According to transition-state theory on rev-vdW-DF2 on r²SCAN+rVV10 geometries, one F atom on free-standing graphene with a single C vacancy whose 3 rim atoms are replaced by N (remark: not checked against measurements; the atom probably desorbs more easily than it passes; rough, by a factor of ten or more; no tunnelling) has a log₁₀(k/s⁻¹) for through-sheet barrier crossing from the landing site at 25 °C of -52.9 and a log₁₀(k/s⁻¹) for through-sheet barrier crossing from the landing site at 400 °C of -16.4.

At the transition-state theory on HSE06-D3(BJ) on r²SCAN+rVV10 geometries level, one Se atom on free-standing monolayer 1H-MoS2 with O in place of one S of the upper face (remark: not checked against measurements; bonds of the sheet break open; new bonds form within the sheet; the atom probably desorbs more easily than it passes; rough, by a factor of ten or more; no tunnelling) shows a log10 of the escape rate through the sheet in s⁻¹ from where it lands coming from above, T = 25 °C of -97.3 and a log10 of the escape rate through the sheet in s⁻¹ from where it lands coming from above, T = 400 °C of -36.5.

At the transition-state theory on RPBE-D3(0) on r²SCAN+rVV10 geometries level, Si (one atom) on suspended graphene with a 21.8° tilt boundary of pentagons and heptagons (remark: not checked against measurements; bonds of the sheet break open; a lower site may be missing; the atom probably desorbs more easily than it passes; rough, by a factor of ten or more; no tunnelling) shows a log₁₀(k/s⁻¹) for through-sheet barrier crossing from the landing site at 25 °C of -45.0 and a log₁₀(k/s⁻¹) for through-sheet barrier crossing from the landing site at 400 °C of -13.2.

At the transition-state theory on RPBE-D3(0) on r²SCAN+rVV10 geometries level, one Ne atom on free-standing graphene with a four-atom hole (one C and its three neighbours) (remark: not checked against measurements; rough, by a factor of ten or more; no tunnelling) shows a log10 of the crossing frequency in s⁻¹ through a single pore from the gas at 1 bar, 25 °C of -27.8 and a log10 of the crossing frequency in s⁻¹ through a single pore from the gas at 1 bar, 400 °C of -8.9.

At the transition-state theory on HSE06-D3(BJ) on r²SCAN+rVV10 geometries level, one C atom on free-standing monolayer 1H-MoS2 with one S vacancy in the upper face (remark: not checked against measurements; bonds of the sheet break open; new bonds form within the sheet; a lower site may be missing; only between two bound sites, not for getting free; rough, by a factor of ten or more; no tunnelling) shows a log10 of the escape rate through the sheet in s⁻¹ from where it lands coming from above, T = 25 °C of -58.0 and a log10 of the escape rate through the sheet in s⁻¹ from where it lands coming from above, T = 400 °C of -18.4.

At the transition-state theory on r²SCAN+rVV10 level, single F atom on free-standing 1L h-BN with a 21.8° 5–7 tilt grain boundary and N–N bonds (after relaxation the defect differs on its two sides, one called upper) (remark: not checked against measurements; bonds of the sheet break open; the atom probably desorbs more easily than it passes; rough, by a factor of ten or more; no tunnelling) shows a log10 of the escape rate through the sheet in s⁻¹ from where it lands coming from above, T = 25 °C of -56.0, a log10 of the prefactor for crossing the barrier through the sheet in s⁻¹ (from where it lands from above, 25 °C) of 12.3, a log10 of the escape rate through the sheet in s⁻¹ from where it lands coming from above, T = 400 °C of -17.8 and a log10 of the prefactor for crossing the barrier through the sheet in s⁻¹ (from where it lands from above, 400 °C) of 12.5.

According to transition-state theory on RPBE-D3(0) on r²SCAN+rVV10 geometries, one Se atom on free-standing graphene with a single C vacancy whose 3 rim atoms are replaced by N (remark: not checked against measurements; bonds of the sheet break open; the atom probably desorbs more easily than it passes; rough, by a factor of ten or more; no tunnelling) has a log₁₀(k/s⁻¹) for through-sheet barrier crossing from the landing site at 25 °C of -46.8 and a log₁₀(k/s⁻¹) for through-sheet barrier crossing from the landing site at 400 °C of -14.0.

At the transition-state theory on RPBE-D3(0) on r²SCAN+rVV10 geometries level, one Br atom on free-standing graphene with a divacancy whose 4 rim atoms are replaced by O (remark: not checked against measurements; bonds of the sheet break open; the atom probably desorbs more easily than it passes; rough, by a factor of ten or more; no tunnelling) shows a log₁₀(k/s⁻¹) for through-sheet barrier crossing from the landing site at 25 °C of -45.1 and a log₁₀(k/s⁻¹) for through-sheet barrier crossing from the landing site at 400 °C of -13.8.